* La4O3 (space group I4/mmm): hybrid DFT (HSE06) electronic DOS in a window of about ±0.2 eV centered on the Fermi energy 0.458 states/eV per atom